formula, symmetry, case, theory, remark, surface energy [J/m^2]
Hf2TaNbO8, #35, "(010) facet, 10.2 Å film", DFT-PBEsol, doubtful: a label or description may not fit the structure that was computed, 1.0
Sc2TeSe, #166, "(11-20) facet, 13.8 Å film", HISS, doubtful: it includes the strain energy of another functional's geometry, 0.7
SrGa5, #191, "(10-10) facet, 11.8 Å film", hybrid DFT (HSE06), doubtful: it includes the strain energy of another functional's geometry, 0.8
MoIr, #123, "(110) facet, 9.7 Å film", r2SCAN+D3(BJ)-ATM, -, 3.7
PtAu3, #139, "(100) facet, 10.3 Å film", DFT (LDA), doubtful: it includes the strain energy of another functional's geometry, 1.9
Co2Sn3, #194, "(0001) facet, 18.9 Å film", OFR2, doubtful: it includes the strain energy of another functional's geometry, 0.8
TiNiAl2, #63, "(001) facet, 15.6 Å film", mBEEF, doubtful: it includes the strain energy of another functional's geometry, 2.4
Cu2GeSSe2, #36, "(100) facet, 17.3 Å film", BLYP, doubtful: it includes the strain energy of another functional's geometry, 0.1
Zr3NbN4, R-3m, "(11-20) surface, 8.0 Å film", hybrid DFT (HSE06), doubtful: it includes the strain energy of another functional's geometry, 2.8
Cs2CuAuBr6, #139, "(100) facet, 15.1 Å film", hybrid DFT (HSE06), -, 0.1
UCuGa, #194, "(10-10) facet, 7.9 Å film", PBEsol+SOC, -, 1.5
IrAsTe, #198, "(001) facet, 6.2 Å film", hybrid DFT (HSE06), -, 1.1
Cu3Au-type VIr3, -, "(311) facet, 6.9 Å film", DFT (LDA), doubtful: it includes the strain energy of another functional's geometry, 4.0
RhNiCu2, #12, "(010) facet, 5.1 Å film", SevenNet-l3i5 (machine-learned potential), -, 1.9
L12 TmAl3, -, "(111) facet, 4.8 Å film", PET-OMat-S (machine-learned potential), -, 1.1
CoPt3, #139, "(100) facet, 5.7 Å film", MEAM (force field), -, 2.3